DFT results

According to a learned potential, a-LaSiTiON (18.6 at.% La, 18.2 at.% Si, 1.9 at.% Ti, 47.1 at.% O and 14.1 at.% N) has a mass density (ρ) of 4.746 g/cc, an atomic density of 69.02 atoms/nm³ and a mean cation coordination number of 5.626.

According to r2SCAN+rVV10, amorphous Ti66La20Nb14 oxide (remark: a learned potential made the glass) has a mass density (ρ) of 4.634 g/cc, a modulus of elasticity in tension of 106 GPa, a mean cation coordination number of 6.02, an average distance between bonded atoms of 2.092 angstrom and a formation energy per atom of -3.36 eV atom⁻¹.

At the r2SCAN+rVV10 level, a-Se-Ge-Sb-In (23 at.% Ge, 22 at.% Sb and 6 at.% In, balance Se) (remark: a learned potential made the glass) shows a mass density (ρ) of 5.200 g/cc, a modulus of elasticity in tension of 28.7 GPa, a mean coordination of 3.00, an average distance between bonded atoms of 2.606 angstrom and a formation energy per atom of -0.177 eV atom⁻¹.

According to DFT-r2SCAN, a-Co-Si-B-Zr (18 at.% Si, 16 at.% B and 8 at.% Zr, balance Co) (remark: a learned potential made the glass) has a mass density (ρ) of 7.384 g/cc, a mean coordination of 11.7, an average distance between bonded atoms of 2.477 angstrom and a formation energy per atom of -0.210 eV atom⁻¹.